Computed values

Task: estimate the optB88-vdW//rev-vdW-DF2 result for the reaction Mo((CH3)3CN)2(N(CH3)2)2* → Mo((CH3)3CN)(N(CH3)2)2* + (CH3)3CN* on Mo(321) precovered with 5.4 Al per nm² (1.67 nm² cell) (remark: the same calculation in rev-vdW-DF2 missed its lab check on clean surfaces' barriers; the clean surface's value is doubtful).
Answer: transition-state destabilisation relative to the clean surface, both energies referenced to the gas (positive = less stable) 1.54 eV

Q: What does RPBE//rev-vdW-DF2 give for the reaction Ru(C6H6)(tmm)* → Ru(cyclo[CCHCHCHCHCH])(tmm)* + H* on Ru(0001) precovered with 3.1 tmm per nm² (1.59 nm² cell, tmm: trimethylenemethane) (remark: the barrier may be too high, as the path starts above the reactants' lowest state; it binds differently on the clean surface)?
A: The transition-state destabilisation relative to the clean surface, both energies referenced to the gas (positive = less stable) is 2.92 eV.

Task: estimate the optB88-vdW//rev-vdW-DF2 result for the surface step Ir(CH2CHCH2)(CO)3* + O* → Ir(CH2CHCH)(CO)3* + OH* on an Ir(211) slab carrying 7.7 preadsorbed O atoms per nm² (simulation cell of 1.82 nm² in the surface plane) (remark: the same calculation in rev-vdW-DF2 missed its lab check on clean surfaces' barriers; only an estimate, as no saddle converged; the clean surface's cell may differ in width).
Answer: transition-state destabilisation relative to the clean surface, both energies referenced to the gas (positive = less stable) 2.09 eV

Q: What does optB88-vdW//rev-vdW-DF2 give for the reaction CH3CH2I* → CH3CHI* + H* on Rh(111) precovered with 3.0 CH2CHCH2 per nm² (1.01 nm² cell) (remark: the same calculation in rev-vdW-DF2 missed its lab check on clean surfaces' barriers; the barrier may be too high, as the path starts above the reactants' lowest state; the clean surface's value is doubtful)?
A: The transition-state destabilisation relative to the clean surface, both energies referenced to the gas (positive = less stable) is 0.94 eV.